Compound; Space group; Case; Functional; Electron affinity χ [eV]
orthorhombic SrHN(001) surface; Cmcm, no. 63; 8.1 Å film; HSE06; 1.1